{"compound": "monoclinic GeO₈Pb₃", "space_group": "P2", "method": "r2SCAN", "heat of formation [eV per atom]": -1.2}
{"compound": "tetragonal PbPd₄Sc₄Sn", "space_group": "P4/m", "method": "HSE06", "heat of formation [eV per atom]": -1.0}
{"compound": "tetragonal AlBiPt₂Zr₂", "space_group": "I-42d", "method": "vdW-DF", "remark": "doubtful: it includes the strain energy of another functional's geometry", "heat of formation [eV per atom]": -0.9}
{"compound": "tetragonal GeRh₂SiSr", "space_group": "P4/nmm", "method": "r2SCAN+SOC", "remark": "doubtful: it includes the strain energy of another functional's geometry", "heat of formation [eV per atom]": -0.8}